Simulation summary

Task: estimate the LDA result for MoNi in Pmma (remark: without LO-TO splitting).
Answer: highest-frequency Γ mode without LO–TO splitting 265 1/cm

Q: What does PET-MAD-S 1.6 (machine-learned potential) give for TiTa2W3 in Amm2?
A: The G_Hill is 62.45 GPa, the polycrystalline Young's modulus (Hill) is 167.5 GPa, the ν_H is 0.341, the polycrystalline longitudinal elastic wave velocity v_l is 4.030 km s⁻¹, the transverse sound velocity v_t of the polycrystalline aggregate is 1.978 km s⁻¹ and the Debye temperature Θ_D from the average sound velocity is 258.9 K.

Q: What does PBEsol give for PdAuO2 in P63/mmc?
A: The enthalpy of formation is 0.11 eV/atom.

Task: estimate the HSE06 result for Ti3Nb3C4N2 in P4mm.
Answer: average volume per atom 10.3 A^3/atom

Task: estimate the MS-PBEl result for ReAlB4 in P6/mmm.
Answer: average volume per atom 8.6 A^3/atom

Task: estimate the PBEsol result for LaPtNiAl in R3m.
Answer: density of states within about 0.2 eV of the Fermi energy 0.579 states/eV per atom, average Fermi velocity 4.593 10⁵ m/s, G_Hill 34.83 GPa, polycrystalline Young's modulus (Hill) 93.36 GPa, second-order elastic constant C11 168.9 GPa and second-order elastic constant C12 68.21 GPa

Task: estimate the r²SCAN-L result for 1T-VS2 in P-3m1 (+2.4% uniaxial strain along [11-20]).
Answer: density of states within about 0.2 eV of the Fermi energy 0.414 states/eV per atom, average Fermi velocity 1.474 10⁵ m/s, spin polarization around the Fermi energy 66.95 % and maximum atom-resolved spin moment 1.082 μ_B

Q: What does LDA give for Mg3Zn2S4Te in P1?
A: The average volume per atom is 22.5 A^3/atom.

Q: What does PBEsol give for HfZrN2 in Pmma?
A: The average volume per atom is 11.6 A^3/atom.

Q: What does HSE06+D3 give for PF5 in P63/mmc (at 1 gigapascals)?
A: The calculated band gap E_g is 10.11 eV.

Q: What does r²SCAN give for NbIrCo in P63/mmc (at 4 gigapascals)?
A: The lattice parameter a is 4.213 Å, the lattice parameter c is 5.318 Å, the ρ_calc is 13.98 g cm⁻³, the mean nearest-neighbor separation is 2.508 Å, the shortest bond length from Co to its first coordination sphere is 2.433 Å and the longest Co–X distance (X = first-shell neighbor) is 2.772 Å.

Q: What does PBEsol give for PtPd2Ga in Fmmm?
A: The density of states within about 0.4 eV of the Fermi energy is 0.592 states/eV per atom, the G_Hill is 51.03 GPa, the polycrystalline Young's modulus (Hill) is 141.2 GPa, the highest phonon frequency at q = 0 for the cell used in the calculation is 251.8 1/cm, the ν_H is 0.383 and the polycrystalline longitudinal elastic wave velocity v_l is 4.446 km s⁻¹.

Q: What does r²SCAN-L give for NbMo2Ru9 in P-3m1?
A: The average volume per atom is 14.4 A^3/atom.

Q: What does r²SCAN give for PdNi2InSb in P3m1?
A: The minimum optical phonon frequency ω_min at the Γ point (imaginary modes negative) is 87.08 1/cm.

Task: estimate the N12 result for HfAu4Zn3 in P4/mmm.
Answer: density of states within about 0.2 eV of the Fermi energy 0.419 states/eV per atom

Q: What does LDA give for spinel Ge2SiN4 (+3% biaxial strain parallel to (111))?
A: The calculated direct band gap is 1.198 eV.

Task: estimate the HSE06+D3 result for BSe in Fmm2.
Answer: calculated band gap E_g 2.86 eV

Task: estimate the mBEEF result for TaPd in P4/nmm.
Answer: average volume per atom 16.0 A^3/atom

Task: estimate the LDA result for Sc2WB6 in P6/mmm.
Answer: enthalpy of formation -0.88 eV/atom

Task: estimate the PBEsol result for CsRbIn2I6 in Cm (remark: without LO-TO splitting).
Answer: highest-frequency Γ mode without LO–TO splitting 198 1/cm

Q: What does r²SCAN give for Au in Fm-3m (+1.5% axial strain in the [001] direction)?
A: The mean nearest-neighbor separation is 2.895 Å, the shortest bond length from Au to its first coordination sphere is 2.895 Å and the longest Au–X distance (X = first-shell neighbor) is 2.927 Å.

Q: What does MS0 give for TlNaCdSnS4 in I-4?
A: The enthalpy of formation is -0.67 eV/atom.

Task: estimate the LDA result for MgTlO6I in P312 (at 12 GPa).
Answer: minimum optical phonon frequency ω_min at the Γ point (imaginary modes negative) 70.07 1/cm

Q: What does PBEsol give for Ru2Co in P63/mmc?
A: The magnetic moment per atom is 0.38 μB per atom.

Q: What does MACE-MPA-0 (machine-learned potential) give for NbOs3 in Pm-3m?
A: The minimum optical phonon frequency ω_min at the Γ point (imaginary modes negative) is 75.74 1/cm.

Q: What does optB88-vdW give for HfSn4Se10 in P-3m1 (remark: doubtful: it includes the strain energy of another functional's geometry)?
A: The enthalpy of formation is -0.55 eV/atom.

Task: estimate the PBEsol result for BaAgSn in Imm2 (remark: doubtful).
Answer: intrinsic resistivity at 300 K 55.7 micro-ohm cm

Task: estimate the r²SCAN result for TaTiSi in I4/mmm.
Answer: density of states within about 0.2 eV of the Fermi energy 0.552 states/eV per atom, directionally averaged bare plasma frequency 4.189 eV, unscreened plasma energy in the basal plane 4.635 eV, unscreened plasma frequency along c 3.112 eV, direction-averaged resistivity scaling figure of merit (ρ_0λ) 13.14 10⁻¹⁶ Ω m² and in-plane ρλ product 10.71 10⁻¹⁶ Ω m²

Q: What does MACE-MPA-0 (machine-learned potential) give for Ba3Ti2S6 in I4/mmm (ε_biax = +1% in the (001) plane, all other strains zero) (remark: without LO-TO splitting)?
A: The highest-frequency Γ mode without LO–TO splitting is 318 1/cm.

Q: What does PBEsol give for Ti2Ge in P-62m?
A: The phonon contribution to the basal-plane electrical resistivity at 300 K is 83.19 micro-ohm cm, the phonon-limited resistivity along the c axis at 300 K is 15.25 micro-ohm cm, the dimensionless electron–phonon coupling λ_el-ph is 0.171 and the electron mean free path at 300 K is 7.187 nm.

Q: What does r²SCAN+D3(BJ) give for MgSnO3 in P21/m (ε_biax = +3% in the (001) plane, all other strains zero)?
A: The ΔE vs. the undeformed cell is 15.90 meV per atom and the average in-plane normal stress (+ tensile, − compressive) is 5.889 GPa.

Q: What does PBEsol give for Sc2Zn in Cmcm?
A: The enthalpy of formation is -0.25 eV/atom.